HSE06 with spin–orbit coupling predicts that electron carriers in MgSrBaP₂ (Cmc2₁) has a Seebeck coefficient α for a doping density of 1e+18/cm³ at room temperature of -426 μV K⁻¹, a Seebeck coefficient α for a doping density of 1e+19/cm³ at room temperature of -234 μV K⁻¹, a Seebeck coefficient α for a doping density of 1e+20/cm³ at room temperature of -90 μV K⁻¹ and a Seebeck coefficient α for a doping density of 1e+21/cm³ at room temperature of -42 μV K⁻¹.